α-cristobalite SiO2(101) surface with 4.9 single silanol groups per nm², loss peak (mostly the O-H stretch of hydrogen-bonded OH bonded to Si; the lower in wavenumber of 2 such) in the infrared difference spectrum (after less before, reacting groups only, field normal to the surface, 20 cm-1 line width) of the step Hf-O-H* + HfCl4 → Hf-O-HfCl3* + HCl (earlier: HfCl4 binds at O-H and loses Cl as HCl, then H2O replaces the grafted group's Cl with OH, releasing HCl (three times)), computational cell 1.6 nm² in area
functional: r2SCAN+rVV10
remark: not checked against measurements; the product may have lower forms
loss of infrared intensity per cell, expressed as that of a single line of equal height: 71 km/mol

gaseous Ru(OMe)3, name: trimethoxoruthenium
functional: PBE0-D3(BJ)//ωB97X-D3(BJ)
remark: not checked against measurements
IE_v: 7.76 eV
adiabatic ionization potential: 7.49 eV
vertical EA: 0.69 eV

amorphous ternary oxide containing indium and gallium in a mole ratio of 1 to 2, 12 O atoms (those within 4 Å of the defect) at an O vacancy (charge +2; the missing O was bonded to 1 In and 2 Ga; nearest metals Ga at 1.8 Å, Ga at 2.2 Å, In at 2.7 Å, Ga at 3.5 Å and Ga at 3.5 Å)
functional: r2SCAN meta-GGA
remark: not checked against measurements; a learned potential made the glass; includes a lasting rearrangement of the glass; without the cell's charged background, about 0.2 eV higher per unit of positive charge
average initial-state O 1s BE shift vs. the same atoms in the defect-free cell: -0.03 eV

AsGa (P63mc, hexagonal), slip by 1/3[-1-123] on the (11-22) plane, interlayer distance across the slip plane: 1.28 Å
functional: PBEsol on r2SCAN geometries
remark: not checked against measurements
unstable stacking energy, atoms relaxed laterally as well as along the fault normal: 1598 mJ/m²

AlPt (P213, cubic), vacancy-mediated Pt self-diffusion jump, jump distance 3.02 Å, fractional displacement (0.19, -0.31, 0.5)
functional: r2SCAN + a wind-force scattering model
remark: this method missed its lab check; its sign is often wrong in transition metals
wind effective charge–resistivity product K for current along the hop direction (negative if the atom is pushed with the electrons): -452 micro-ohm cm

substitutional Cl at the O site in a-InGaZnO with In:Ga:Zn = 1:1:2, on O site, pre-defect bond distances 1.88 Å to Ga and 2.02/2.07/2.08 Å to Zn, EC − EF = 0, w.r.t. ½Cl2 and ½O2
functional: HSE06 (relaxed in HSE06)
remark: a learned potential made the glass; not checked against measurements; one site in one model; may include the glass's own relaxation
E_f (q = +1): 1.86 eV
E_f (q = -1): 4.04 eV

6.25 cat.% Mo-doped tetragonal HfO2 (P42/nmc) with compensating vacancies on 3.12% of cation sites, zero external stress, random alloy modelled by one Hf29Mo2O64 SQS
functional: DFT (PBEsol)
remark: not checked against measurements; the tetragonal cell is distorted, and is tetragonal only on average
one third of the trace of the optical dielectric tensor: 5.28

bare Cu(111) slab, tricarbonyl(trimethylenemethane)ruthenium adsorbed on a full inhibitor layer of diethyl sulfide (bound by Et2S → C4H9S* + ½ H2; 2.7 per nm²), less one molecule per cell,, 1.48 nm² surface unit cell, gas-phase pressure of 10 Pa
functional: transition-state theory on rev-vdW-DF2//r2SCAN+rVV10
remark: not checked against measurements; the inhibitors move aside, over an unknown barrier; with estimated vibrations
log10 of the fractional coverage of physisorbed or chemisorbed intact molecules in equilibrium with the gas at 250 °C, not counting reactions: -11.0

Si-rich hydrogenated amorphous silicon nitride (a-SiN:H, 13 at.% H, Si52N56H16 supercell), reaction Si-H + HF → Si-F + H2 of one molecule with one Si-H bond, cleavage of one 1.49 Å bond chosen for a low-lying product, between an attacked Si bonded to 1 H and 3 N and a leaving H bonded to 1 Si
functional: transition-state theory on r2SCAN+rVV10
remark: not checked against measurements; the glass is a bond-switching model; no tunnelling or back reaction
log10(A/s⁻¹) at 25 °C (ZPE term included in A): 14.2
decadic logarithm of the rate coefficient in s⁻¹ for a molecule in the site neighbouring the bond at 400 °C: 4.3
log10 of the reaction rate per bond in s⁻¹ at 400 °C, in equilibrium with the gas at 1 bar: -1.6
log10(A/s⁻¹) at 400 °C (ZPE term included in A): 13.6
decadic logarithm of the rate coefficient in s⁻¹ for a molecule in the site neighbouring the bond at 900 °C: 8.2
log10 of the reaction rate per bond in s⁻¹ at 900 °C, in equilibrium with the gas at 1 bar: 1.7

amorphous 4:2:3 indium-gallium-zinc oxide, O atom (neighbours Ga at 1.87 Å (which has 4 O), In at 2.13 Å (4 O), In at 2.16 Å (5 O); 2.76 Å from the defect) at an O vacancy (charge 0; the missing O was bonded to 1 In, 1 Ga and 2 Zn; nearest metals Ga at 1.7 Å, Zn at 1.9 Å, Zn at 2.0 Å, In at 2.9 Å and Ga at 3.2 Å)
functional: r2SCAN with half a core hole
remark: such values missed their lab check; a learned potential made the glass
O K-edge absorption onset shift relative to the same atom without the defect: -0.20 eV
O K-edge absorption centroid shift relative to the same atom without the defect: -0.17 eV

gas-phase dissociative ionization e⁻ + Mn(MeCp)(CO)3 → Mn(MeCp)(CO)2 + CO⁺ + 2 e⁻
functional: ωB97M-V//ωB97X-D3(BJ)
remark: the double hybrid and the other functionals disagree; a ground state's spin is unsure
minimum energy thermochemically required for the reaction at 0 K: 16.04 eV

W(110) (clean surface), Si atom (in C5H16NSi2; bonded to N and 2 C, and to 2 W of the surface) of reacted SiMe3(NHSiMe3) (split into C5H16NSi2 (on W) and CH3 (on W)), adsorbed at an areal density of 0.88/nm²
functional: PBEsol ΔSCF on r2SCAN+rVV10 geometries
remark: its lab check passed, but had no case like this; other products may be lower
BE(Si 2p3/2) relative to the Fermi edge with single-line experimental calibration: 100.31 eV